Simulation summary

Formula & Symmetry & Functional & Volume [Å³ per atom] \\
\hline
Ga2InAs3 & P3m1 & PET-OMat-S (machine-learned potential) & 25.8 \\